DFT results

[RPBE] molybdenite (molybdenum(IV) sulfide) (P6₃/mmc, No. 194), defect pair of substitutional oxygen on the sulfur site and substitutional oxygen on the sulfur site, 2H stacking, measured cell parameters, D3h configuration with net charge 0: mean distance from O to 3 Mo neighbours (for the other of the defect's two O) = 2.077 Å, mean distance from O to 3 Mo neighbours (for one of the defect's two O) = 2.076 Å